Computed values

At the HSE06 level, O_i in a-In-Ga-Zn-O (In:Ga:Zn = 1:2:1) (at a site where it rests at charge 0 as a peroxide ion, with O bonded to Ga at 1.91 Å, Ga at 2.11 Å, and O bonded to Ga at 1.95 Å, Zn at 2.03 Å, Fermi level at the conduction band minimum, against ½O2) (remark: a learned potential made the glass; not checked against measurements, and a related check on crystals missed; one site in one model) shows a defect formation energy E^f[X^q] for q = 0 of 0.75 eV.

According to HSE06, oxygen vacancy near the a-SiO2/a-InGaZnO4 interface (model 2) (1.3 Å from interface 2 in a-InGaZnO4, coordinated by 2 In and 1 Zn, EF at the a-InGaZnO4 VBM, chemical potential referenced to O2 molecules) (remark: one site in one model; not checked against measurements) has an E^f (q = 0) of 3.24 eV.

At the rev-vdW-DF2 level, Ir(CH3C(O)CC(CH3)O) on the Ir(211) surface (remark: this method missed its lab check) shows a formation energy taking Ir(s), CH4(g), H2O(g) and H2(g) as the reference states of 4.28 eV.

At the RPBE//rev-vdW-DF2 level, SiHC(CH3)(NCH3)2 adsorbed on Co(0001) (remark: the same calculation in rev-vdW-DF2 missed its lab check; some starts fell apart, so it may be short-lived) shows a reaction energy of formation from gaseous CH4, NH3, SiH4 and H2 of 6.83 eV.

At the rev-vdW-DF2 level, the CH3CH2O/Cu(111) adsorption system (remark: this method missed its lab check) shows a formation energy taking CH4(g), H2O(g) and H2(g) as reference states of 1.29 eV.

According to HISS, a substitutional nitrogen impurity (N_O) in an amorphous oxide of In and Ga in the atomic ratio 1:5 (O site initially coordinated by four Ga (1.89, 1.93, 2.06, 2.28 Å), Fermi level at the CBM, chemical potentials from ½N2 and ½O2) (remark: a learned potential made the glass; not checked against measurements, and a related check on crystals missed; one site in one model; includes a lasting rearrangement of the glass) has a defect formation energy E^f[X^q] for q = +1 of 7.30 eV.

According to HSE06 (relaxed in HSE06), F interstitial in low-density amorphous InGaZnO4 (5.53 g/cm³) (site of a threefold-coordinated fluoride anion at charge -1, F bound to Zn at 1.92 and 2.02 Å and In at 2.39 Å, EF at the bottom of the conduction band, ½F2 reference) (remark: a learned potential made the glass; not checked against measurements; one site in one model) has a defect formation energy E^f[X^q] for q = -1 of -3.48 eV.

According to optB88-vdW//rev-vdW-DF2, the CH3CNHCH3/Ru(0001) adsorption system (remark: the same calculation in rev-vdW-DF2 missed its lab check) has a formation energy taking CH4(g), NH3(g) and H2(g) as reference states of 1.63 eV.

According to RPBE//rev-vdW-DF2, CHCHCC adsorbed on RhAl(110) exposing both Al and Rh atoms (remark: the same calculation in rev-vdW-DF2 missed its lab check) has a ΔE_form (ref. CH4(g) and H2(g)) of 7.12 eV.

According to HSE06, an N vacancy near the interface of Al2O3 on Al0.25Ga0.75N(0001) (1.5 Å into the Al0.25Ga0.75N from interface 1, the Ga face, (0001), of Al0.25Ga0.75N against Al2O3, at a site bonded to 1 Al + 3 Ga, Fermi level at the VBM of Al0.25Ga0.75N, against N2 molecules) (remark: one site in one model; the defect moves or rebonds away from this site; not converged with the cell's size; not checked against measurements) has an E^f (q = +3) of -2.93 eV and an E^f (q = +2) of -1.27 eV.

At the RPBE//rev-vdW-DF2 level, cyclo[CH2CH2CH2CH2CH] adsorbed on Ni/Si-terminated NiSi(010) (axes b < a < c) (remark: the same calculation in rev-vdW-DF2 missed its lab check) shows a ΔE_form (ref. CH4(g) and H2(g)) of 4.47 eV.

At the RPBE//rev-vdW-DF2 level, TaHCp2(NH) adsorbed on N-terminated ε-TaN(10-11) (remark: the same calculation in rev-vdW-DF2 missed its lab check) shows a formation energy taking Ta(s), CH4(g), NH3(g) and H2(g) as the reference states of 10.78 eV.

According to RPBE//rev-vdW-DF2, CH3NH adsorbed on Ni-terminated δ-Ni2Si(100) (axes b < a < c) (remark: the same calculation in rev-vdW-DF2 missed its lab check) has a formation energy taking CH4(g), NH3(g) and H2(g) as reference states of 0.85 eV.

At the r²SCAN level, F_i in a-In-Ga-Zn-O (In:Ga:Zn = 1:1:2) (site of a threefold-coordinated fluoride anion at charge -1, F bound to Zn at 1.98 and 2.04 Å and In at 2.46 Å, EF at the bottom of the conduction band, ½F2 reference) (remark: a learned potential made the glass; not checked against measurements; one site in one model) shows a defect formation energy E^f[X^q] for q = -1 of -3.46 eV.

According to optB88-vdW//rev-vdW-DF2, the CH3C(O)O/Mo(321) adsorption system (remark: the same calculation in rev-vdW-DF2 missed its lab check) has a formation energy taking CH4(g), H2O(g) and H2(g) as reference states of -0.33 eV.

At the rev-vdW-DF2 level, adsorbed SiClCH2CHCH2 on the Si-terminated (011) facet of IrSi (axes chosen so that b < a < c) (remark: this method missed its lab check) shows a reaction energy of formation from gaseous CH4, SiH4, HCl and H2 of -0.25 eV.